First-principles data

1. monoclinic Ti₄Al₇Ge in C2, large pair separation: PET-OMAD-S (machine-learned potential) interaction energy of the pair (negative for attraction) 0.080 eV
2. orthorhombic Mg₄La₂PtCu in Amm2: r²SCAN density of states within about 0.4 eV of the Fermi level 0.559 states/eV per atom